DFT results

Calculations on Cs2SbBr6 (R-3m) with r2SCAN yield a formation energy of -1.30 eV/atom. In the lab, Cs2SbBr6 (I41/amd) shows a formation enthalpy of -268.3 kcal/mol, or -1.293 eV/atom (298 K).
Calculations on CdI2-type vanadium(II) bromide (P-3m1) with r2SCAN+U yield a formation energy of -1.21 eV/atom. Experimentally, VBr2 (P-3m1) has a formation enthalpy of -364.4 kJ/mol, or -1.259 eV/atom (hexagonal, 298 K).
With r2SCAN, we obtain for SrAu4Ga4 (P4/nbm) a formation energy of -0.43 eV/atom.
With HSE06, we obtain for KAsF6 (P-31c) a formation energy of -2.55 eV/atom.
Calculations on Ag2SnTe2 (R-3m) with r2SCAN+rVV10 yield a formation energy of -0.11 eV/atom.
With HSEsol, we obtain for BaAg2S2 (P-3m1) a formation energy of -1.04 eV/atom.
Calculations on tetragonal bismuth oxybromide (P4/nmm) with r2SCAN yield a formation energy of -1.24 eV/atom. When it is measured, the formation enthalpy is -1.03 eV/atom.
Calculations on Ag3Co2F7 (C2/m) with r2SCAN+U yield a formation energy of -1.74 eV/atom.
With r2SCAN, we obtain for Li2ScTl (Fm-3m) a formation energy of -0.25 eV/atom.
With PBEsol, we obtain for Mg3Pt4Zn (P4/mmm) a formation energy of -0.77 eV/atom.
Calculations on ZrCoNiGa (F-43m) with r2SCAN yield a formation energy of -0.50 eV/atom.
With r2SCAN+rVV10, we obtain for Fe2OCl4·4H2O (P-42m) a formation energy of -1.13 eV/atom.